Calculated properties

Within PBE, Ti3Be in Immm is found to have a calculated band gap of 0.00 eV.

Within r2SCAN, neutral V_O (next to 2 Si) in GeSiN2O in Cm (30-atom host supercell, chemical potentials taken from the elemental phases) (remark: doubtful: it includes the strain energy of another functional's geometry) is found to have a formation energy of 6.25 eV.

Within LAK, a neutral C vacancy in Si5C in P-6m2 (36-atom cell) is found to have a density of states within about 0.4 eV of the Fermi level of 0.193 states/eV per atom.

the (010) ordered Sn0.5Ge0.5S0.5Te0.5 surface in Cm (film thickness 8.4 Å) was studied in BLYP (remark: doubtful: it includes the strain energy of another functional's geometry), where its surface energy equals 0.01 J/m2.

GeSb2SeTe3 in R3m was studied in rev-vdW-DF2, where its formation energy equals -0.14 eV/atom.

ordered Mg0.5Cd0.5O in P4/mmm was studied in rVV10, where its shear modulus (Hill average) equals 65.84 GPa, its Young's modulus (Hill average) equals 170.4 GPa, its energy of mixing from CdO and MgO in the Fm-3m structure equals 156.7 meV/atom, its Poisson's ratio (Hill average) equals 0.294, its longitudinal speed of sound in a polycrystal equals 6.247 km/s and its transverse speed of sound in a polycrystal equals 3.373 km/s.

InAlO3 in R3c was studied in PBEsol, where its volume equals 10.2 Å³/atom.

A neutral S vacancy (site 2 of 4) in W3MoS8 in Imm2 (24-atom cell, from the pure elements) was studied in PBE+D3(BJ), where its formation energy equals 3.46 eV.

ordered BiSBr0.75Cl0.25 in Pm was studied in PBE+D3(BJ), where its density equals 6.486 g/cm³, its mean distance to the nearest neighbour equals 2.758 Å, its lattice constant a equals 8.100 Å, its lattice constant b equals 4.038 Å, its lattice constant c equals 9.702 Å and its β of the conventional cell equals 90.37 °.

Within PBEsol, the (100) Cd3SeTe2 surface in Imm2 (film thickness 4.5 Å) is found to have an electron affinity of 3.52 eV.

Sr2SnTiO6 in Fm-3m was studied in PBE (remark: doubtful), where its hole mass (harmonic mean over directions) equals 1.146 m_e.

Sn2SiGe3 in Cm was studied in GFN1-xTB (tight binding), where its bulk modulus equals 67 GPa.

the (10-10) NiAs-type SnCu surface (film thickness 7.1 Å) was studied in r2SCAN, where its surface energy equals 0.90 J/m2.

the (11-20) TiNbN2 surface in P-6m2 (film thickness 5.9 Å) was studied in PBE, where its work function equals 3.96 eV.

Within PET-MAD-S 1.6 (machine-learned potential), Al2CoRu in P4/mmm is found to have an elastic Debye temperature of 614.2 K.

Within PET-MAD-S 1.6 (machine-learned potential), neutral V_B (site 1 of 2) in Mg2AlB6 in P6/mmm (36-atom host supercell, chemical potentials taken from the elemental phases) is found to have a formation energy of 2.54 eV.

ordered Cs0.25Rb0.75GaS2 in C2 was studied in PET-OMat-S (machine-learned potential), where its transverse speed of sound in a polycrystal equals 1.437 km/s and its elastic Debye temperature equals 151.8 K.

Within PBEsol, ordered W0.5Mo0.5Si2 in C2/m is found to have a density of states within about 0.4 eV of the Fermi level of 0.124 states/eV per atom.

I_Cl in ordered KO3Br0.5Cl0.5 in R3m (substitution level 1/4) was studied in LDA (remark: doubtful: it includes the strain energy of another functional's geometry), where its substitution energy equals 0.31 eV.

A sheet of GeSe was studied in PBEsol, where its electron affinity equals 3.42 eV.

Within r2SCAN, the (110) surface of zinc-blende AlAs in F-43m (10.1 Å film) is found to have an ionization potential of 5.62 eV. Experiment gives AlAs (F-43m) an ionisation energy of 6 eV.

A-type Y2O3 in P-3m1 was studied in PBEsol (remark: doubtful: it includes the strain energy of another functional's geometry), where its formation energy equals -3.63 eV/atom. In the lab, Y2O3 (Ia-3) shows a formation enthalpy of -1905.3 kJ/mol (298 K).

the (010) ordered GeS0.5Te0.5 surface in Cm (film thickness 6.0 Å) was studied in PBEsol, where its electron affinity equals 4.27 eV.

PbCdSeTe in R3m was studied in PBE, where its formation energy equals -0.42 eV/atom.